DFT results

the Ti_Hf substitution in the TiN(001)/amorphous HfO2/TiN(001) sandwich (N = 8.6×10¹³ cm⁻², 2.1 Å from the electrode's outermost plane at interface 1, site with 1 N and 5 O bonds) was studied in HSE06 (remark: one site in one model; only its sign was checked against measurements), where its electron injection barrier shift (positive = EWF increase) equals 0.25 eV.